Calculated properties

* amorphous In-Ga-O with In:Ga = 1:2, Ga atom (bonded to 4 O; 3.79 Å from the defect) at an O vacancy (charge +2; the missing O was bonded to 1 In and 2 Ga; nearest metals Ga at 1.8 Å, In at 2.1 Å, Ga at 2.6 Å, Ga at 3.2 Å and In at 3.3 Å): DFT-r2SCAN (remark: not checked against measurements; a learned potential made the glass; includes a lasting rearrangement of the glass; without the cell's charged background, about 0.2 eV higher per unit of positive charge; with the core hole its sign may differ) ΔEB(Ga 1s, initial state) with respect to the pristine-film Ga average 0.06 eV, Ga 1s binding energy shift without final-state effects, relative to the same atom in the absence of the defect 0.19 eV
* alpha-aluminium oxide, interstitial molybdenum atom, charge +2, spin 1, about S6 symmetry, nucleus: Mo with 6 O at 2.07 Å and 2 Al at 2.30 Å, part of the defect and with the most spin: PBEsol on HSE06 geometries (remark: not checked against measurements) quadrupole coupling constant e²qQ/h of ⁹⁵Mo 2.03 MHz
* In-Ga-Zn oxide (amorphous, 4:1:1 metal atomic ratio), O atom (bonded to 3 In and 1 Ga at 1.93 to 2.26 Å), sample 5, generated by quenching, no defect introduced: HSE06 on r2SCAN geometries (remark: such values missed their lab check; a learned potential made the glass) electric quadrupole coupling constant C_Q of the O-17 nucleus -2.42 MHz
* β-Si3N4(0001) surface terminated with 6.0 NH2 and 6.0 NH per nm², band of the free N-H stretch of hydrogen-bonded NH2 bonded to Hf and Si (one mode per cell) at the reacting site after the step N-HfCl2(NH2)* + NH3 → N-HfCl(NH2)2* + HCl (earlier: HfCl4 binds at N-H and loses Cl as HCl, then NH3 replaces the grafted group's Cl with NH2, releasing HCl), 1.5 nm² surface cell: DFT-PBEsol (remark: not checked against measurements; the product may have lower forms; rough, from few k-points) in-plane infrared intensity Ix + Iy per cell 30 km/mol
* Si_Ga near the SiO2/GaN polar-face interfaces, 3.3 Å into the GaN from interface 1, the Ga face, (0001), of GaN against SiO2, at a site bonded to 4 N, Fermi level at the VBM of GaN, against Si and α-Ga: DFT-r2SCAN (remark: one site in one model; not checked against measurements) E^f (q = +1) -2.54 eV, E^f (q = 0) -0.30 eV, E^f (q = -1) 2.68 eV
* vacancy on the Ga site near the interface of Si3N4 on both polar surfaces of Al0.25Ga0.75N, Al0.25Ga0.75N side of interface 1 (metal face (0001), against Si3N4), 5.8 Å deep, coordinated by 4 N: HISS (remark: one site in one model; the defect moves or rebonds away from this site; the same calculation in HSE06 missed its lab check) (+4/+3) charge transition level above the VBM of Al0.25Ga0.75N 0.44 eV, (+3/0) charge transition level above the VBM of Al0.25Ga0.75N 1.26 eV
* (0001)-oriented LaF3 surface, ligand transfer F* + BCl3 → Cl* + BFCl2, which hands Cl to a top La atom (originally bonded to 9 F; already with 1 Cl in place of as many F), 1.33 nm² supercell: ωB97M-V//r2SCAN+rVV10 (remark: not checked against measurements; other bonds change too) reaction energy from the most strongly bound state found to the separated products 1.30 eV
* Al-Mo compound Al8Mo3 (C2/m, No. 12), complex of an interstitial oxygen atom and a molybdenum monovacancy, vacant Mo 4i position, β = 101°: RPBE + defect scattering theory (remark: not checked against measurements; only the initial slope, as a whole at.% may add far less; may not be converged with the cell's size) direction-averaged residual resistivity per atomic percent in the dilute limit 16200 μΩ cm per at.%
* zinc-blende indium(III) phosphide (F-43m, No. 216), complex of an oxygen-on-phosphorus substitution and a sulfur-on-phosphorus substitution, charge +1, spin 1/2, about Cs symmetry, nucleus: S with 4 In at 2.63 to 2.72 Å, part of the defect, 2.72 Å from the atom with the most spin: DD-PBE0 on HSE06 geometries (remark: this charge is never the stable one; the isotropic part lacks core polarization) ³³S Fermi contact hyperfine coupling 15.7 MHz, ³³S axial hyperfine coupling constant b (where A∥ = a + 2b) 2.01 MHz
* [Cr(NH2OH)(H2O)5]³⁺(aq) + NH2OH(aq) ⇌ [Cr(NH2OH)2(H2O)4]³⁺(aq) + H2O, ligand, in any protonation state: hydroxylamine: ωB97M-V/C-PCM//B3LYP-D4 with no outer waters (remark: the same calculation in ωB97M-V/SMD missed its lab check) log₁₀ K_bind (25 °C) 8.3
* RhCl3 + SiH2I2 → RhCl2I + SiH2ClI (gas-phase ligand exchange): CCSD(T)//ωB97X-D3(BJ) (remark: not checked against measurements; a ground state's spin is unsure; its basis overbinds saddles with such heavy atoms, so the barrier is probably too low) singlet TS enthalpy relative to isolated reactants (T = 298 K) -69.6 kJ mol⁻¹
* the reaction Si2H6* → SiH3SiH2* + H* on Ru(0001) precovered with 5.9 Cl per nm², 1.02 nm² cell: harmonic transition-state theory on r2SCAN+rVV10//rev-vdW-DF2 (remark: the same calculation in rev-vdW-DF2 missed its lab check on clean surfaces' barriers; an adsorbate has partly split; it may split as it lands) log10(kf/s⁻¹) at 200 °C 12.8, log10(kf/s⁻¹) at 300 °C 12.9, log10(kf/s⁻¹) at 400 °C 13.0
* gaseous MnO3Cl, name: chlorotrioxomanganese: G0W0@ωB97X-D3(BJ)//ωB97X-D3(BJ) (remark: not checked against measurements) binding energy of occupied level 1 counted down from the HOMO, degenerate levels counted once 12.2 eV, binding energy of occupied level 2 counted down from the HOMO, degenerate levels counted once 12.6 eV, binding energy of occupied level 3 counted down from the HOMO, degenerate levels counted once 13.8 eV, binding energy of occupied level 4 counted down from the HOMO, degenerate levels counted once 14.3 eV, binding energy of occupied level 5 counted down from the HOMO, degenerate levels counted once 16.1 eV, binding energy of occupied level 6 counted down from the HOMO, degenerate levels counted once 16.2 eV
* Si(100)(2×1) with 0.5 ML OH and 0.5 ML H paired on each dimer, with OH confined to one side of the row, O atom (in O2S; bonded to S, and to Si of the surface; one of 2 alike) of reacted SO2 (inserted into a surface Si-Si bond), adsorbed at a surface density of 0.85 × 10¹⁴ per cm²: HSE06 ΔSCF on r2SCAN+rVV10 geometries (remark: not checked against measurements; the surface is metastable, as it has a lower form; other products may be lower) O 1s core-electron binding energy shift (ΔCEBE) relative to O bound to S in an isolated SO2 molecule -3.26 eV
* W atom adsorbed on Si-terminated WSi2(101) (C11b phase), ideal bulk truncation, energetically most favorable termination: r2SCAN + transition-state theory with r2SCAN vibrations (remark: this method missed its lab check on pure metals' adatoms; uses lower magnetic states in which it wasn't relaxed; this ideal face wouldn't be stable in equilibrium; may not be converged with the cell's size) log10 of the surface mass-transport diffusivity δD (cm³/s) at 100 °C along [010], stoichiometric crystal -53.6, log10 of the surface mass-transport diffusivity δD (cm³/s) at 300 °C along [010], stoichiometric crystal -38.1, log10 of the surface mass-transport diffusivity δD (cm³/s) at 400 °C along [010], stoichiometric crystal -33.8
* monoclinic HfO2 (P21/c), La on Hf's site next to interstitial Cu, charge -1, spin 1/2, about C1 symmetry, nucleus: O with 4 Hf at 2.10 to 2.26 Å, 2.88 Å from the atom with the most spin: DFT-HSE06 (remark: this charge is never the stable one) principal component of A(¹⁷O) with the smallest absolute value -8.33 MHz, oxygen-17 hyperfine interaction tensor eigenvalue with the middle absolute value -8.45 MHz, ¹⁷O A-tensor eigenvalue of largest magnitude -31.3 MHz, core contribution to the ¹⁷O Fermi contact term 5.68 MHz
* Mg diffusion along the coincidence interface of Mo(001) with TiN(001), matched at 8:9 surface cells, rotated by 45°, TiN strained by -0.7% and -0.7%: DFT-PBEsol (remark: the same calculation in r2SCAN missed its lab check; an idealized interface) segregation energy, E_seg, with respect to the most stable bulk site in Mo (negative for attraction) -0.81 eV
* amorphous In-Zn-O with In:Zn = 2:1, In atom (neighbours O at 2.10, 2.13, 2.14, 2.14 and 2.15 Å; nearest metal Zn at 3.07 Å; 4.04 Å from the defect) at an O vacancy with one H 2.6 Å away (charge 0; as H on metal; the missing O was bonded to 3 In and 1 Zn; the metals nearest to the vacant site are In at 1.8 Å, Zn at 1.9 Å, In at 2.2 Å, In at 2.7 Å and In at 3.4 Å): HSE06 on r2SCAN geometries (remark: not checked against measurements; a learned potential made the glass; the structure isn't a minimum in HSE06; it may ionize in a larger cell; this method's Ga and In couplings were 30 to 70% too small in two measured radicals; the isotropic part lacks core polarization; this form is never the stable one in HSE06) isotropic part of the ¹¹⁵In hyperfine tensor 79.9 MHz, principal hyperfine parameter Aii of ¹¹⁵In (smallest in magnitude) 79.2 MHz, principal value of A(¹¹⁵In) with the second-largest magnitude 79.4 MHz, largest-magnitude eigenvalue of the In-115 hyperfine matrix 81.0 MHz
* aqueous oxidation of the Si-B bond of SiH2(OH)-BH3⁻ (a cluster model of boron-doped silicon) by H2SO5, microsolvated by 3 additional waters, 1 M etchant with its components preassociated, oxidation via a stepwise route: ωB97M-V/C-PCM//B3LYP-D4 (remark: this method missed its lab check) relative Gibbs energy of the pre-reactive complex (25 °C, separated reactants as zero) -4.1 kJ mol⁻¹, ΔG‡ of the first step (H transfer) measured from the separated reactants at 25 °C 52.3 kJ mol⁻¹, IM1 Gibbs energy minus the sum of the isolated reactant Gibbs energies (bond unbroken, T = 25 °C) -32.9 kJ mol⁻¹, Gibbs free energy of TS2 (Si–O bond formation with H transfer) relative to the separated reactants at 25 °C -14.7 kJ mol⁻¹, Gibbs energy ΔG of the 2nd intermediate (addition complex) relative to the infinitely separated reactants at 25 °C -13.0 kJ mol⁻¹, ΔG(separated reactants → adduct IM3) at 25 °C -21.2 kJ mol⁻¹
* fluorinated rutile TiO2(110), with 5.2 terminal F and 5.2 bridging F per nm², etch step *TiF + HCl(g) → *TiF-Cl + H (on 1 O) (HCl splitting its H-Cl bond), 1.15 nm² cell: r2SCAN+rVV10 (remark: not checked against measurements; sensitive to the slab's thickness; the surface is metastable, as it has a lower form) adsorption energy of the unreacted molecule (negative = exothermic) -0.22 eV, ΔE_rxn (separated reactants → product) 1.09 eV
* MoSi2(110) surface step SiBrI2(a) → SiBrI(a) + I(a) (tetragonal phase, Mo/Si-terminated): r2SCAN+rVV10//rev-vdW-DF2 (remark: not checked against measurements) surface reaction energy ΔE, each adsorbate in its own cell -0.17 eV
* reaction HF + Sc(OH)2(OScCl2(H2O))(H2O) → ScFCl2(H2O) + Sc(OH)3(H2O) in water, undissociated solutes at 1 mol L⁻¹ in pure water, no explicit solvent molecules: r2SCAN-D4/SMD//B3LYP-D4 (remark: checked against only a few measurements; the continuum hydrates HF too weakly) reaction Gibbs energy ΔrG at 25 °C -19.2 kJ mol⁻¹
* Nb2O5 with an amorphous structure, reaction Nb-O + CH3OH → Nb-OCH3 + H-O of one molecule with one Nb-O bond, before reaction, molecule next to a 2.05 Å scissile bond chosen as representative, where the attacked niobium has 7 O ligands and the leaving oxygen binds 2 Nb at 110° to the bond: r2SCAN+rVV10 (remark: a learned potential made the glass; other bonds change too) distance of the departing oxygen atom from the attacked niobium atom 2.05 Å, Nb(attacked)–O(molecule) distance 4.86 Å, distance between the O of the molecule and the transferred H 0.98 Å, distance of the transferred hydrogen atom from the leaving oxygen atom 4.87 Å
* amorphous In-Zn oxide (In:Zn = 1:1), In atom (bonded to 5 O and 1 H; to 5 O without the defect; 2.21 Å from the defect) at an O vacancy holding one H (charge +1; as H on metal; the missing O was bonded to 1 In and 2 Zn; nearest metals Zn at 1.7 Å, Zn at 1.9 Å, In at 2.2 Å, Zn at 3.3 Å and Zn at 3.5 Å): DFT-r2SCAN (remark: such values missed their lab check, which had only other elements; a learned potential made the glass) ¹¹⁵In nuclear quadrupole coupling constant (C_Q) 316 MHz, quadrupolar asymmetry parameter ηQ 0.11
* zinc-blende ZnSe, arsenic-on-zinc substitution, charge +1, defect conc. 1E20 cm-3, w/o free-carrier scattering: r2SCAN + T-matrix and Boltzmann transport (remark: this method missed its lab check on dopants that give free carriers; the defect's scattering is probably a little low) phonon thermal conductivity at 300 K with mean free paths limited to 20 nm by boundary scattering 3.29 W/(m K), phonon thermal conductivity at 300 K with mean free paths limited to 100 nm by boundary scattering 5.65 W/(m K), phonon thermal conductivity at 300 K with mean free paths limited to 1000 nm by boundary scattering 8.37 W/(m K)
* beta-gallia, complex of a lithium-on-gallium substitution and an oxygen monovacancy, charge +1, spin 1/2, on the Ga site with 4 O at a mean 1.84 Å and the O site with 3 Ga at a mean 1.91 Å, about C1 symmetry, nucleus: Ga with 4 O at 1.83 to 1.86 Å, 3.32 Å from the atom with the most spin: r2SCAN on HSE06 geometries (remark: the isotropic part lacks core polarization; in a test radical the isotropic part was over 25% off the all-electron value) ⁶⁹Ga isotropic hyperfine coupling -22.2 MHz, b(⁶⁹Ga) (axial hf term, A∥ = a + 2b) 0.65 MHz
* pristine Cu(111), C atom (in C5H5; bonded to H and 2 C, and to Cu of the surface; one of 5 alike) of reacted LaCp3 (split into C10H10La (on Cu) and C5H5 (on Cu)), adsorbed at a surface density of 1.14 × 10¹⁴ per cm²: RPBE ΔSCF on r2SCAN+rVV10 geometries (remark: not checked against measurements; other products may be lower) core-level C 1s binding-energy shift (relative to C bonded to H, 2 C and La in gaseous LaCp3, after adding the adsorbate-free surface's work function) -0.66 eV
* pristine Ir(111), ordered monolayer of the alkyne C12H5F17 (R-C≡CH → RCC* + ½ H2, R = 1H,1H,2H,2H-perfluorodecyl), 3.14 molecules per square nanometre, with 2 in the computational cell: BEEF-vdW on rev-vdW-DF2 geometries (remark: this kind of calculation missed its lab check; such changes were mostly too negative) work-function modification Δϕ due to the coating -0.34 eV
* transition state of the gas-phase ligand exchange Sc(Me-amd)Cp2 + SiH3N(CH3)2 → Sc(N(CH3)2)Cp2 + SiH3N(C(CH3)(NCH3))(CH3), singlet path, step 1 of 2; Me-amd: N,N'-dimethylacetamidinate: ωB97X-D3(BJ) Si–N distance (bond formed in the reaction) 2.90 Å, bond order (Mayer) of the Si–N bond formed on going from reactants to products 0.05
* (0001)-oriented crystalline SiO2 (α-quartz) with 9.7 geminal surface hydroxyls per nm², S atom (bonded to O and Si of the surface) of reacted atomic S (turned into HOS (with OH from the slab, on Si)), adsorbed at a surface density of 0.70 × 10¹⁴ per cm²: r2SCAN+rVV10 (remark: other products may be lower) S–O bond length to the surface 1.68 Å, S–Si bond length to the surface 2.12 Å, height z (z = 0 at the top heavy atom of the adsorbate-free surface) 1.0 Å
* (2×1) phase of H-covered Ge(001), neutral Te atom on Ge's site, 1.28 nm² supercell: r2SCAN+rVV10 ⟨d(Te–host)⟩, top layer, site's H removed 2.71 Å
* gas-phase ion-pair formation e⁻ + Bi(NMe2) → Bi⁻ + NMe2⁺ (rearranged) + e⁻: r2SCAN-D4//ωB97X-D3(BJ) (remark: not checked against measurements; a ground state's spin is unsure) 0 K thermochemical threshold energy 6.31 eV